DFT results

Compound & Symmetry & System & Functional & Energy of formation [eV per atom] \\
\hline
monoclinic magnesium palladium indium antimonide (MgPdInSb$_3$) & Cm & - & r²SCAN+rVV10 & -0.34 \\
RuSbTe4 & P2/m & no spin & r²SCAN+rVV10 & -0.21 \\